We ran r2SCAN+rVV10 on GePH in Cmc2<sub>1</sub> and found that its conduction-band effective mass is 0.29 m0.

We ran r2SCAN+rVV10 on PtK<sub>2</sub>Br<sub>4</sub> in P4/mmm and found that its conduction-band effective mass is 0.70 m0.

We ran r²SCAN on NaLiPbO3 in C2/m and found that its conduction-band effective mass is 0.37 m0.

We ran r2SCAN+rVV10 on InAgGeSe<sub>4</sub> in I-4 and found that its conduction-band effective mass is 0.20 m0.

When Zr<sub>2</sub>K<sub>2</sub>O<sub>5</sub> in Pnna is calculated with r²SCAN, the conduction-band effective mass is 1.60 m0.

We ran r²SCAN on GaLi<sub>3</sub>F<sub>6</sub> in C2/c and found that its conduction-band effective mass is 0.74 m0.

When C15H9F5N2O2 in P-1 is calculated with r2SCAN+rVV10, the conduction-band effective mass is 9.50 m0.

When TiMnLu<sub>2</sub>O<sub>6</sub> in P2<sub>1</sub>/c is calculated with r2SCAN+U, the conduction-band effective mass is 4.00 m0.